Computed values

crystal & symmetry & case & functional & result \\
\hline
Li-Cu-Au compound LiCuAu2 & #123 & Mössbauer signal from 197Au nuclei & r²SCAN & ΔE_Q(Au) -1.49 mm/s; electric field gradient (EFG) V_zz at gold nuclei -14.0 ×10²¹ V/m²; asymmetry parameter η of the Au EFG tensor 0.16 \\
Ti3Ni2Au3 & P-62m & 197Au Mössbauer spectrum & r²SCAN & ΔE_Q(Au) 2.95 mm/s; electric field gradient (EFG) V_zz at gold nuclei 25.6 ×10²¹ V/m²; asymmetry parameter η of the Au EFG tensor 0.75 \\
CmIrO4 & #14 & Mössbauer signal from 193Ir nuclei & r²SCAN & ΔE_Q(Ir) 1.31 mm/s; electric field gradient (EFG) V_zz at iridium nuclei 7.39 ×10²¹ V/m²; asymmetry parameter η of the Ir EFG tensor 0.99 \\
Mg-Ir-Zn compound Mg4IrZn & #140 & Mössbauer signal from 193Ir nuclei & r²SCAN & ΔE_Q(Ir) -1.78 mm/s; electric field gradient (EFG) V_zz at iridium nuclei -11.5 ×10²¹ V/m²; asymmetry parameter η of the Ir EFG tensor 0.00 \\
ScCu2Au & Pmmn & 197Au Mössbauer spectrum & r²SCAN & ΔE_Q(Au) -1.44 mm/s; electric field gradient (EFG) V_zz at gold nuclei -12.0 ×10²¹ V/m²; asymmetry parameter η of the Au EFG tensor 0.90 \\
La-Ag-Au compound La3Ag3Au & #44 & Mössbauer signal from 197Au nuclei & r²SCAN & ΔE_Q(Au) 2.93 mm/s; electric field gradient (EFG) V_zz at gold nuclei 27.6 ×10²¹ V/m²; asymmetry parameter η of the Au EFG tensor 0.13 \\
K3Ir2H9 (potassium iridium hydride) & #194 & Mössbauer signal from 193Ir nuclei & r²SCAN & ΔE_Q(Ir) -3.37 mm/s; electric field gradient (EFG) V_zz at iridium nuclei -21.8 ×10²¹ V/m²; asymmetry parameter η of the Ir EFG tensor 0.00 \\
Fe-Ir-Cu compound Fe2IrCu & #65 & Mössbauer signal from 193Ir nuclei & r²SCAN & ΔE_Q(Ir) -1.56 mm/s; electric field gradient (EFG) V_zz at iridium nuclei -10.1 ×10²¹ V/m²; asymmetry parameter η of the Ir EFG tensor 0.03 \\
La2Mg4RhAu & Amm2 & 197Au Mössbauer spectrum & r²SCAN & ΔE_Q(Au) 3.08 mm/s; electric field gradient (EFG) V_zz at gold nuclei 28.7 ×10²¹ V/m²; asymmetry parameter η of the Au EFG tensor 0.23 \\
Ba4IrBr4 (barium iridium bromide) & #12 & Mössbauer signal from 193Ir nuclei & r2SCAN+rVV10 & ΔE_Q(Ir) 3.95 mm/s; electric field gradient (EFG) V_zz at iridium nuclei 25.4 ×10²¹ V/m²; asymmetry parameter η of the Ir EFG tensor 0.21 \\
Ru-Ir-Pd-Pt compound RuIrPdPt & #99 & Mössbauer signal from 193Ir nuclei & r²SCAN & ΔE_Q(Ir) 0.06 mm/s; electric field gradient (EFG) V_zz at iridium nuclei 0.36 ×10²¹ V/m²; asymmetry parameter η of the Ir EFG tensor 0.00 \\
NbRh2Au & Pmmn & 197Au Mössbauer spectrum & r²SCAN & ΔE_Q(Au) 0.70 mm/s; electric field gradient (EFG) V_zz at gold nuclei 6.15 ×10²¹ V/m²; asymmetry parameter η of the Au EFG tensor 0.67 \\
Ca-Ir-Ga compound Ca3Ir4Ga4 & #217 & Mössbauer signal from 193Ir nuclei & r²SCAN & ΔE_Q(Ir) -2.58 mm/s; electric field gradient (EFG) V_zz at iridium nuclei -16.7 ×10²¹ V/m²; asymmetry parameter η of the Ir EFG tensor 0.00 \\
LaIrI (lanthanum iridium iodide) & #164 & Mössbauer signal from 193Ir nuclei & r2SCAN+rVV10 & ΔE_Q(Ir) 2.34 mm/s; electric field gradient (EFG) V_zz at iridium nuclei 15.2 ×10²¹ V/m²; asymmetry parameter η of the Ir EFG tensor 0.00 \\
PbAu2S4 (lead gold sulfide) & #88 & Mössbauer signal from 197Au nuclei & r²SCAN & ΔE_Q(Au) 2.56 mm/s; electric field gradient (EFG) V_zz at gold nuclei 23.8 ×10²¹ V/m²; asymmetry parameter η of the Au EFG tensor 0.27 \\
C18H13AuFP & P-1 & 197Au Mössbauer spectrum & r2SCAN+rVV10 & ΔE_Q(Au) -8.75 mm/s; electric field gradient (EFG) V_zz at gold nuclei -82.0 ×10²¹ V/m²; asymmetry parameter η of the Au EFG tensor 0.18 \\
La-Au compound La2Au & #12 & Mössbauer signal from 197Au nuclei & r²SCAN & ΔE_Q(Au) 2.41 mm/s; electric field gradient (EFG) V_zz at gold nuclei 22.1 ×10²¹ V/m²; asymmetry parameter η of the Au EFG tensor 0.43 \\
Sc2Ir & Pnma & 193Ir Mössbauer spectrum & r²SCAN & ΔE_Q(Ir) -2.51 mm/s; electric field gradient (EFG) V_zz at iridium nuclei -16.2 ×10²¹ V/m²; asymmetry parameter η of the Ir EFG tensor 0.14 \\
Y4AuBiSe2 & P2/m & 197Au Mössbauer spectrum & r2SCAN+rVV10 & ΔE_Q(Au) -3.77 mm/s; electric field gradient (EFG) V_zz at gold nuclei -35.4 ×10²¹ V/m²; asymmetry parameter η of the Au EFG tensor 0.16 \\
Ag2AuF (silver gold fluoride) & #160 & Mössbauer signal from 197Au nuclei & r²SCAN & ΔE_Q(Au) 0.09 mm/s; electric field gradient (EFG) V_zz at gold nuclei 0.85 ×10²¹ V/m²; asymmetry parameter η of the Au EFG tensor 0.00 \\
Hf-Co-Ir compound Hf2CoIr & #123 & Mössbauer signal from 193Ir nuclei & r²SCAN & ΔE_Q(Ir) -2.90 mm/s; electric field gradient (EFG) V_zz at iridium nuclei -18.8 ×10²¹ V/m²; asymmetry parameter η of the Ir EFG tensor 0.00 \\
La2GdMg3Ir2Pd & Amm2 & 193Ir Mössbauer spectrum & r²SCAN & ΔE_Q(Ir) 2.73 mm/s; electric field gradient (EFG) V_zz at iridium nuclei 17.3 ×10²¹ V/m²; asymmetry parameter η of the Ir EFG tensor 0.36 \\
Ra2AuInO4 (radium gold indium oxide) & #123 & Mössbauer signal from 197Au nuclei & r²SCAN & ΔE_Q(Au) -5.41 mm/s; electric field gradient (EFG) V_zz at gold nuclei -51.0 ×10²¹ V/m²; asymmetry parameter η of the Au EFG tensor 0.00 \\
ScZrAu2Ga2 & P-6m2 & 197Au Mössbauer spectrum & r²SCAN & ΔE_Q(Au) 2.07 mm/s; electric field gradient (EFG) V_zz at gold nuclei 19.5 ×10²¹ V/m²; asymmetry parameter η of the Au EFG tensor 0.00 \\